{"formula": "amorphous SiO2 with 4.1×10¹⁴ OH/cm²", "case": "reaction O-H* + Ru(chd)(CO)3 → O-Ru(CO)3(chd·H)* (Ru(chd)(CO)3 = tricarbonyl(1,3-cyclohexadiene)ruthenium) at a full inhibitor layer of acetic acid (bound by AcOH + OH* → C2H3O2* + H2O; 3.4 per nm²), 1.45 nm² cell", "xc": "ωB97M-V//r²SCAN+rVV10", "remark": "not checked against measurements; one patch of a glass that a learned potential made; the slab has a lower form", "transition-state energy (relative to the separated reactants) [eV]": 2.53, "activation barrier (from the adsorbed state) [eV]": 3.33, "shift of the transition-state energy by the inhibitor (inhibited less uninhibited surface, each at its best site) [eV]": 2.63, "reaction energy (from the separated reactants to the adsorbed products) [eV]": 1.21}
{"formula": "β-silicon nitride", "sg": "P63/m, No. 176", "case": "C-C pair (C_N–C_Si), charge 0, spin 1/2, on the N site with 3 Si at a mean 1.73 Å, about Cs symmetry, nucleus: Si with 3 N at 1.73 to 1.75 Å and 1 C at 1.86 Å, 1.86 Å from the atom with the most spin", "xc": "HSE06", "remark": "the isotropic part lacks core polarization", "isotropic ²⁹Si hyperfine coupling a [MHz]": 43.3, "axial ²⁹Si hyperfine coupling b (A∥ = a + 2b) [MHz]": -1.51}
{"formula": "gas-phase reaction NbF5(PMe3) → NbF5 + PMe3", "xc": "ωB97M(2)//PBE0-D3(BJ)", "remark": "not checked against measurements", "bond dissociation enthalpy at 298 K [kJ/mol]": 111.6}
{"formula": "reaction CH2CHCH* + O* → CH2CHC* + OH* on the Ir(211) surface", "xc": "rev-vdW-DF2", "remark": "not checked against measurements", "reaction energy (each species adsorbed separately) [eV]": 0.00}
{"formula": "an interstitial O2 molecule in amorphous InGaZnO4 of low density (4.75 g/cm³)", "case": "charge -1, as a superoxide ion, with O bonded to In at 2.37 Å, and O bonded to Zn at 1.98 Å", "xc": "r2SCAN", "remark": "a learned potential made the glass; in a larger cell the conduction band may take its electrons", "O-O bond length [Å]": 1.329, "highest harmonic wavenumber of the defect's atoms, with the host held [cm-1]": 1177, "mean Bader charge of that O [e]": -0.37}
{"formula": "gas-phase reaction Ge(NEtMe)4 + HF → GeF(NEtMe)3 + HNEtMe", "xc": "ωB97M(2)//PBE0-D3(BJ)", "remark": "not checked against measurements; the reactants first form a complex; the barrier from the reactants' complex may be much higher", "activation enthalpy at 298 K (one step, from separated reactants) [kJ/mol]": -1.0}
{"formula": "free pair of neutral calcium and bismuth atoms", "case": "lowest electronic state found, the interaction energy over the bare nuclei's repulsion", "xc": "scalar-relativistic r²SCAN", "remark": "not checked against measurements", "screening function (0.7 Å apart)": 0.0225, "screening function (0.8 Å apart)": 0.0158, "screening function (0.9 Å apart)": 0.0115, "screening function (1 Å apart)": 0.00849}
{"formula": "β-gallium oxide", "sg": "C2/m, No. 12", "case": "native Ga interstitial (Ga_i), net spin 0 μB at charge +3 and 1 μB at charge +2", "xc": "HSE06", "remark": "one charge is never the lowest (negative U)", "transition level above valence band (+3/+2) [eV]": 3.64, "transition level below conduction band (+3/+2) [eV]": 0.56}
{"formula": "polar orthorhombic (Pca21) Hf0.5Zr0.5O2 with B on 12.5% of the cation sites and compensating vacancies on 3.12% of the O sites", "case": "stress-free, one quasi-random Hf14Zr14B4O62 cell, uniform polarization reversal with oxygen crossing the cation planes, through Pbcm", "xc": "r2SCAN", "remark": "not checked against measurements", "switching barrier [meV per formula unit]": 228.7, "energy of the reversed state relative to the start, with the dopants left in place [meV per formula unit]": -6.8, "spontaneous polarization (half the charge switched along c) [μC/cm²]": 79.8}
{"formula": "bare CoSi2(111), ending in a Si-Co-Si trilayer", "case": "Cl atom (in CH3AlCl; bonded to Al, and to Si of the surface) of reacted AlMe2Cl (split into CH3AlCl (on Co and Si) and CH3 (on Si)), coverage 0.91 per nm²", "xc": "RPBE ΔSCF on r²SCAN+rVV10 geometries", "remark": "not checked against measurements; other products may be lower", "core-level Cl 2p3/2 binding-energy shift (relative to Cl bonded to Al in gaseous AlMe2Cl, after adding the adsorbate-free surface's work function) [eV]": -1.15}
{"formula": "sinoite (disilicon dinitride oxide)", "case": "W substitutional on Si (W_Si)", "xc": "HSE06", "emission width at 300 K (electron capture at charge +1) [eV]": 0.78}
{"formula": "gas-phase dissociative electron attachment e⁻ + ZnH(NEtMe) → Zn(NEtMe) + H⁻", "xc": "PBE0-D3(BJ)//ωB97X-D3(BJ)", "remark": "not checked against measurements", "thermochemical threshold energy at 0 K [eV]": 2.78}
{"formula": "gas-phase reaction SnCl3(dmae) → SnCl3 + dmae", "case": "dmae: 2-dimethylaminoethoxo", "xc": "ωB97M(2)//PBE0-D3(BJ)", "remark": "not checked against measurements", "bond dissociation enthalpy at 298 K [kJ/mol]": 379.3}
{"formula": "pristine (001) facet of m-HfO2", "case": "O atom (bonded to C, and to Hf of the surface) of intact adsorbed acetic acid, coverage 0.95 per nm²", "xc": "HSE06 ΔSCF on r²SCAN+rVV10 geometries", "remark": "its lab check passed, but had no case like this; the surface is metastable, as it has a lower form; at best metastable, as a reacted form is lower; a bond of the surface opens", "core-level O 1s binding energy (from the vacuum level of the adsorbate-free surface, calibrated to one measured line) [eV]": 537.24, "core-level O 1s binding-energy shift (relative to the substrate's own line) [eV]": 1.20}
{"formula": "ZnO (zinc oxide)", "case": "Cu-H pair (Cu_Zn–H_i), in its lowest form at each charge", "xc": "r2SCAN", "remark": "not checked against measurements", "relaxation volume (charge +1, Fermi level at the valence band top) [Å³]": 8.0, "relaxation volume (charge +1, Fermi level at the conduction band bottom) [Å³]": 9.6, "slope of the formation energy with tensile biaxial strain in the (001) plane (charge +1, Fermi level at the valence band top) [meV/%]": -140, "slope of the formation energy with tensile strain under uniaxial stress along [100] (charge +1, Fermi level at the valence band top, minimum over orientations) [meV/%]": -37, "slope of the formation energy with tensile strain under uniaxial stress along [100] (charge +1, Fermi level at the valence band top, maximum over orientations) [meV/%]": -37}
{"formula": "Si(111), with one H on each top Si atom", "case": "etch step (*Si)3SiH + HF(g) → (*Si)3SiF + H2(g) (HF replacing H), 1.15 nm² cell", "xc": "RPBE//r²SCAN+rVV10", "remark": "r2SCAN+rVV10 missed its lab check on barriers", "activation barrier (from the adsorbed state) [eV]": 1.44, "transition-state energy (relative to the separated reactants) [eV]": 1.46, "reverse barrier (from the adsorbed products) [eV]": 2.31}
{"formula": "amorphous SiOCN with 11% H (modelled as Si40O40N18C10H14)", "case": "reaction Si-O + H2 → Si-H + H-O of one molecule with one Si-O bond, at one 1.62 Å bond picked as typical, with the attacked Si bonded to 3 O and 1 N, and the leaving O to 2 Si at an angle of 120° to the bond", "xc": "rev-vdW-DF2 on r²SCAN+rVV10 geometries", "remark": "not checked against measurements; the glass is a bond-switching model", "energy of the molecule beside the bond before it reacts (relative to the free gas and the empty glass) [eV]": -0.10}
{"formula": "reaction Si(OH)3-SiH3 + HF (Si-Si cleavage, aqueous, Si cluster model)", "case": "4 further explicit waters, etchant at 1 mol/L, an alternative to the lowest path found, associative path", "xc": "PBE0-D3(BJ)/SMD//B3LYP-D4", "remark": "this method missed its lab check", "Gibbs energy barrier at 25 °C (largest rise from the reactants or any minimum reached first) [kJ/mol]": 69.7}
{"formula": "H_i near the SiO2/Si0.75Ge0.25(110) interface, Si0.75Ge0.25 strained to Si", "case": "0.6 Å into the Si0.75Ge0.25 from interface 2, bonded to 1 O at charge +1, bonded to 1 Si at charge -1, Fermi level at the VBM of Si0.75Ge0.25, against H2 molecules", "xc": "HISS", "remark": "one site in one model; not checked against measurements", "formation energy (charge 0) [eV]": 1.55, "formation energy (charge -1) [eV]": 2.14}
{"formula": "clean Si0.25Ge0.75(001)-2×1", "case": "band of the symmetric Ge-H stretch of GeH3 bonded to Si (one mode per cell) at the reacting site after the step GeH4(g) → GeH3* + H* (at the two atoms of one dimer (bare Si and bare Si)), 2.5 nm² cell", "xc": "PBEsol", "remark": "not checked against measurements; the product may have lower forms", "infrared intensity (per cell, field normal to the surface) [km/mol]": 24}
{"formula": "hydroxylated monoclinic ZrO2(-111) facet bearing 4.5 bridging OH groups per square nanometer", "case": "reaction O-H* + MoOF4 → O-MoOF3* + HF, 1.33 nm² cell", "xc": "ωB97M-V//r²SCAN+rVV10", "remark": "r2SCAN+rVV10 missed its lab check on barriers; a lower path may exist", "transition-state energy (relative to the separated reactants) [eV]": -2.22}
{"formula": "activated complex for hydrogen diffusion into the (100) face of palladium", "case": "1.6 H atoms/nm², between its most stable site up to 2.15 Å deep and that 2.15 to 4.3 Å deep", "xc": "rev-vdW-DF2", "height of H above the clean surface's top atoms [Å]": -3.22, "distance from H to the nearest Pd [Å]": 1.70, "Bader charge of H [e]": -0.02}
{"formula": "wurtzite AlN with 4.17% Be and 4.17% Sn on the cation sublattice", "case": "stress-free, one quasi-random Al44Be2Sn2N48 cell", "xc": "r2SCAN", "remark": "the same calculation in r2SCAN+rVV10 missed its lab check", "electromechanical coupling kt² [%]": 6.2}
{"formula": "CHC(C)NCHC(ads) → CCHNCC(ads) + CH(ads) on Ni(111)", "xc": "r²SCAN+rVV10//rev-vdW-DF2", "remark": "the same calculation in rev-vdW-DF2 missed its lab check", "activation barrier from the adsorbed reactant [eV]": 0.71}
{"formula": "CH2C(O)O(ads) → CH2(ads) + CO2(ads) on Co(0001)", "xc": "r²SCAN+rVV10//rev-vdW-DF2", "remark": "the same calculation in rev-vdW-DF2 missed its lab check", "activation barrier from the adsorbed reactant [eV]": 0.92}
{"formula": "wurtzite GaN with 12.5% Sr and 12.5% Hf on the cation sublattice", "case": "stress-free, one quasi-random Ga36Sr6Hf6N48 cell", "xc": "r²SCAN+rVV10", "mean Born effective charge of N (perpendicular to c) [e]": -2.76, "mean Born effective charge of N (along c) [e]": -2.88}
{"formula": "gas-phase ion-pair formation e⁻ + Cu(NMe2) → Cu⁺ + NMe2⁻ + e⁻", "xc": "r²SCAN-D4//ωB97X-D3(BJ)", "remark": "not checked against measurements", "thermochemical threshold energy at 0 K [eV]": 9.77}
{"formula": "dissociative electron ionisation of an isolated AlCl3(CO) molecule giving neutral AlCl2(CO), Cl⁺ and 2 outgoing electrons", "xc": "ωB97M-V//ωB97X-D3(BJ)", "remark": "not checked against measurements", "thermochemical threshold energy at 0 K [eV]": 18.09}
{"formula": "C15 Al2Ca", "xc": "r²SCAN with spin–orbit coupling", "remark": "not checked against measurements", "product ρλ of resistivity and mean free path (constant mean free path) [×10⁻¹⁶ Ω m²]": 11.7}
{"formula": "clean (110) facet of Mo", "case": "reaction Ru(EtCp)2 → C14H17Ru* + H* (by C-H scission; Ru(EtCp)2 = bis(ethylcyclopentadienyl)ruthenium) at a full inhibitor layer of ethanol (bound by EtOH → C2H5O* + ½ H2; 5.9 per nm²), 1.54 nm² cell", "xc": "r²SCAN+rVV10", "remark": "not checked against measurements", "reaction energy (from the separated reactants to the adsorbed products) [eV]": -0.31}
{"formula": "clean TiN(100) surface", "case": "reaction [C5H9O2]* + Ru(EtCp)2 → EtCp* + [C5H9O2]Ru(EtCp)* (Ru(EtCp)2 = bis(ethylcyclopentadienyl)ruthenium) at a full inhibitor layer of pivalic acid (bound by tBuCOOH → C5H9O2* + ½ H2; 3.9 per nm²), less one molecule per cell,, 1.78 nm² cell", "xc": "rev-vdW-DF2//r²SCAN+rVV10", "remark": "not checked against measurements; a lower path may exist; a structure isn't fully relaxed; from a constrained structure, not a true saddle", "transition-state energy (relative to the separated reactants) [eV]": 7.08}
{"formula": "clean anatase-TiO2(101) slab", "case": "F atom (bonded to 2 Ti of the surface) of reacted F2 (split into 2 × F (on Ti)), coverage 0.86 per nm²", "xc": "HSE06 ΔSCF on r²SCAN+rVV10 geometries", "remark": "its lab check passed, but had no case like this; other products may be lower", "core-level F 1s binding energy (from the vacuum level of the adsorbate-free surface, calibrated to one measured line) [eV]": 690.28}